First-principles data

Formula; Symmetry; Functional; Magnetic moment [μB/atom]
tetragonal Ca2Rh2H5; P4/mmm, No. 123; r2SCAN; 0.00
trigonal TaVC; P3m1, No. 156; r2SCAN; 0.00
monoclinic WTeBr4; Cc, No. 9; r²SCAN+rVV10; 0.00
SrCaPt2; Amm2; PBEsol; 0.00
tetragonal PtCu2Zn; P4/mmm, No. 123; r2SCAN; 0.00
rhombohedral CsLi5Sb2; R-3m, No. 166; r2SCAN; 0.00
tetragonal Zn3BeTe4; I-42m, No. 121; r²SCAN+rVV10; 0.00
Cs2NaRhF6; P63mc; r²SCAN+rVV10; 0.00
trigonal BiSb2Te; P-3m1, No. 164; r2SCAN; 0.00
rhombohedral LaFe3CoP12; R-3, No. 148; r2SCAN; 0.00
trigonal Cd2OBr2; P3m1, No. 156; r²SCAN+rVV10; 0.00
Cs2Sr(N3)4; Cmcm; r2SCAN; 0.00